DFT results

Compound, Symmetry, Functional, Result
LaMnO4, I41/amd, r²SCAN+U, electron eff. mass (ab plane) 12 m₀; c-axis electron effective mass 3.0 m₀
Rb2HgNpBr6, R-3, r²SCAN+rVV10, electron eff. mass (ab plane) 21 m₀; c-axis electron effective mass 14 m₀
monoclinic MnV2O6, -, r²SCAN+U, conduction-band effective mass along b 1.4 m₀; effective mass of electrons at an angle of 7° to the normal of the (100) plane 2.0 m₀; electron effective mass in a direction tilted 7 degrees from the c axis 5.8 m₀
Fr3Rb2AuSb2, R-3m, r²SCAN+rVV10, electron eff. mass (ab plane) 0.19 m₀; c-axis electron effective mass 0.16 m₀
WMoS4, Amm2, r²SCAN+rVV10, c-axis electron effective mass 0.57 m₀; a-axis electron effective mass 0.61 m₀; conduction-band effective mass along b 1.0 m₀
CoF3, P4/mbm, r²SCAN+U, electron eff. mass (ab plane) 20 m₀
Tl3Nd2DySe6, C2/m, r²SCAN+rVV10, a-axis electron effective mass 0.51 m₀; conduction-band effective mass along b 0.59 m₀; electron effective mass perpendicular to the ab plane 4.9 m₀
MnTiO3, C2/m, r²SCAN+U, conduction-band effective mass along b 1.0 m₀; electron effective mass in a direction tilted 8 degrees from the c axis 4.1 m₀; effective mass of electrons at an angle of 8° to the normal of the (100) plane 13 m₀
Mg6ZnCoO8, P4/mmm, r²SCAN+U, electron eff. mass (ab plane) 46 m₀
Nd3CuGeS7, P63, r²SCAN, electron eff. mass (ab plane) 0.93 m₀; c-axis electron effective mass 0.66 m₀
SrV2O2F8, C2/m, r²SCAN+rVV10, conduction-band effective mass along b 12 m₀; electron mass 2° off the a-axis 12 m₀
SrNbAsO6, P312, r²SCAN, electron eff. mass (ab plane) 0.59 m₀; c-axis electron effective mass 2.5 m₀
Li2GeMoN4, I-4, r²SCAN, electron eff. mass (ab plane) 0.73 m₀; c-axis electron effective mass 0.54 m₀
Ba2YBiO6, R-3, r²SCAN, electron eff. mass (ab plane) 0.55 m₀; c-axis electron effective mass 0.57 m₀
RbGe3NbO9, P-6c2, r²SCAN, electron eff. mass (ab plane) 4.8 m₀; c-axis electron effective mass 0.65 m₀
GaIrSe3, P21/m, r²SCAN+rVV10, conduction-band effective mass along b 0.58 m₀; electron mass 2° off the a-axis 1.4 m₀; electron mass 2° off the ab-plane normal 3.5 m₀
Lu2Zr2O7, C2/m, r²SCAN, electron mass 7° off the ab-plane normal 0.47 m₀; electron mass 7° off the a-axis 0.52 m₀; conduction-band effective mass along b 0.56 m₀
SrSiO3, Pna21, r²SCAN, a-axis electron effective mass 0.51 m₀; c-axis electron effective mass 0.52 m₀; conduction-band effective mass along b 0.53 m₀
hexagonal ZnIn2S4, P-3m1, r²SCAN+rVV10, electron eff. mass (ab plane) 0.24 m₀; c-axis electron effective mass 0.34 m₀
Na2LiBiBr6, R3, r²SCAN+rVV10, electron eff. mass (ab plane) 0.87 m₀; c-axis electron effective mass 7.8 m₀
CsZnCrCl6, P312, r²SCAN+U+rVV10, electron eff. mass (ab plane) 42 m₀
ZnHfF6, R-3, r²SCAN, electron eff. mass (ab plane) 0.60 m₀; c-axis electron effective mass 0.57 m₀
C6H5O3PSn, Cc, r²SCAN+rVV10, electron mass 6° off the a-axis 1.8 m₀; electron mass 6° off the ab-plane normal 1.9 m₀; conduction-band effective mass along b 7.8 m₀
Li3AgH4, Pmn21, r²SCAN, conduction-band effective mass along b 0.35 m₀; a-axis electron effective mass 0.39 m₀; c-axis electron effective mass 0.89 m₀